Computed values

Formula & Symmetry & Case & Theory & Remark & Result \\
\hline
HfZrO4 & Pc & Ga on Hf's site next to N on O's site, polar orthorhombic phase, Hf and Zr in alternate (001) planes, charge +2, on the O site with 2 Hf at 2.12 to 2.24 Å and 2 Zr at 2.15 to 2.26 Å, atom: Ga with 4 O at 1.85 to 2.02 Å and 1 N at 1.96 Å, part of the defect & r²SCAN & - & Ga Bader charge q (ground state) 1.91 e \\
CF$_3$C(O)$_2$CHC(CF$_3$)O adsorbate on Rh(100) & - & - & optB88-vdW//rev-vdW-DF2 & the same calculation in rev-vdW-DF2 missed its lab check & ΔE$_{form}$ (ref. H$_2$O(g), CH$_4$(g), HF(g), H$_2$(g)) 8.41 eV \\
Si (silicon) & - & Bi–Pt defect pair ($\mathrm{Bi_{Si}}$–$\mathrm{Pt_{Si}}$), total magnetic moment 0 μB for q = +1 and 1 μB for q = 0 & r²SCAN & the spin is unsure; the carrier changes its orbital on the way; from an extrapolated curve; such barriers missed their lab check, and real ones can be far lower & classical electron capture barrier at charge +1 from the configuration coordinate diagram 0.31 eV; E$_b$ (Marcus), electron capture, q = +1 0.15 eV; activation barrier for capture of a hole at charge 0, Marcus model 0.05 eV \\
amorphous In-Zn oxide (In:Zn = 5:1) & - & O atom (bonded to 3 In; to 4 In without the defect; 2.58 Å from the defect) at an O vacancy holding one H (charge +1; as H on metal; the missing O was bonded to 2 In and 1 Zn; nearest metals Zn at 1.9 Å, In at 2.2 Å, In at 2.6 Å, Zn at 2.7 Å and In at 3.3 Å) & LAK on r2SCAN geometries & such values missed their lab check; a learned potential made the glass; includes a lasting rearrangement of the glass & ¹⁷O quadrupole coupling constant (C_Q) 5.07 MHz \\
Al$_3$Sc (scandium trialuminide) & Pm$\bar{3}$m, No. 221 & L12 structure, tension along [100] at a constant pressure of 8 GPa, other stresses relaxed, stress and strain taken relative to the hydrostatic state & r²SCAN & not checked against measurements; in r2SCAN an instability sets in before the peak & ideal tensile strength (ITS, first local maximum in true stress) 26.9 GPa; engineering tensile strain at peak stress 30 % \\
hydroxylated monoclinic ZrO$_2$($\bar{1}$11) surface (4.5 bridging OH/nm²) & - & P atom (bonded to 3 O and C) of intact adsorbed BuPO3H2, coverage 0.75 × 10¹⁴ cm⁻² & r2SCAN ΔSCF on r2SCAN+rVV10 geometries & not checked against measurements; at best metastable, as a reacted form is lower & core-level P 2p3/2 binding-energy shift (relative to P bonded to 3 O and C in gaseous BuPO3H2) -1.04 eV; initial-state part of the P 2p3/2 shift (relative to P bonded to 3 O and C in gaseous BuPO3H2) 0.25 eV; final-state (screening) part of the P 2p3/2 shift (relative to P bonded to 3 O and C in gaseous BuPO3H2) -1.29 eV \\
reaction Si3H8* → SiH3SiHSiH3* + H* on Si-terminated MnP-type RhSi(011) (axes b < a < c) precovered with 4.4 PF3 per nm² & - & surface cell area 1.58 nm² & RPBE//rev-vdW-DF2 & - & E$_a$,app (from the gas-phase reactant) 1.90 eV \\
C2H6 adsorbed on Al/Ru-terminated RuAl(110) & - & - & RPBE//rev-vdW-DF2 & the same calculation in rev-vdW-DF2 missed its lab check & adsorption energy, with more negative values meaning stronger binding 0.20 eV; energy of formation from CH$_4$(g) and H$_2$(g) 1.02 eV \\
amorphous Ga-Zn oxide (Ga:Zn = 1:2) & - & Zn atom (bonded to 5 O; to 4 O without the defect; 3.69 Å from the defect) at an O vacancy (charge 0; the missing O was bonded to 3 Ga; nearest metals Ga at 1.4 Å, Ga at 1.7 Å, Ga at 2.4 Å, Zn at 3.4 Å and Zn at 3.7 Å) & r²SCAN & not checked against measurements; a learned potential made the glass; includes a lasting rearrangement of the glass; with the core hole its sign may differ & initial-state Zn 1s core-level binding energy shift relative to the Zn average in the defect-free film -0.17 eV; change in the atom's initial-state Zn 1s binding energy on introducing the defect -0.26 eV \\
α-alumina & - & C–Si defect pair ($\mathrm{C_{O}}$–$\mathrm{Si_{Al}}$), charge +1, spin 1, about C1 symmetry, nucleus: C with 1 Si at 1.83 Å and 3 Al at 2.00 to 2.18 Å, part of the defect and with the most spin & HSE06 & - & isotropic ¹³C hyperfine coupling constant 31.3 MHz; ¹³C anisotropic hyperfine parameter b (A∥ = a + 2b) -35.1 MHz; net spin within the atom's Voronoi cell 1.438 electrons; s contribution to the site's PAW-sphere spin magnetisation 0.036 electrons; p-projected spin magnetization within the atom's PAW sphere 0.765 electrons \\
the aqueous cleavage of the Ge-Si bond of GeH(SiH3)(OH)-SiH3 (a cluster model of SiGe) by water (helped by NH3) & - & 3 further explicit waters, etchant at 1 mol/L, associative path & LC-ωPBE-D3(BJ)/SMD//B3LYP-D4 & this method missed its lab check; in ωB97M-V/SMD it lies below a neighboring minimum, so is no barrier from that side & Gibbs free energy of the first transition state (Ge-O bond formation and H transfer) relative to the separated reactants at 25 °C 41.8 kJ/mol \\
clean GaAs(110) surface after uptake of 5.9 F atoms/nm² & - & reaction HF(g) → F(surface) + 1/2 H2(g), 1.35 nm² surface cell & r2SCAN+rVV10 & this method missed its lab check on metals; a rebuilt layer, which a real surface needn't reach & mean reaction energy between zero coverage and this coverage -0.80 eV \\